Compound	Symmetry	Case	Theory	Remark	Surface energy [J/m2]
hafnium trisulfide	P21/m	(001)-oriented surface	r2SCAN+D4	-	0.1
pyrochlore lanthanum stannate	-	(331)-oriented surface	r²SCAN	may be polar	1.4
AlCl3	C2/m	(11-2) surface	r2SCAN+rVV10	-	0.1
TaNb12Al3	Pmmm	(103)-oriented surface	r²SCAN	-	2.4
AsTeSe3	P21/m	(101)-oriented surface	r2SCAN+rVV10	perhaps lowered by a distortion	0.2
Th2Au3Al4Si2	Cmmm	(061)-oriented surface	r²SCAN	-	1.4
CuMgInTe3	Cm	(112)-oriented surface	r²SCAN	-	0.4
Ti2GaC MAX phase	P63/mmc	(20-21) surface	r²SCAN	-	2.1
AgBe2GaS4	I-42m	(101)-oriented surface	r²SCAN	-	0.5
SrBi2O4	C2/m	(100)-oriented surface	r2SCAN+rVV10	-	0.2
Mg2GaAsN4	Pmn21	(120)-oriented surface	r²SCAN	-	1.5
LiHf2N3	Cmcm	(001) surface	r²SCAN	-	1.2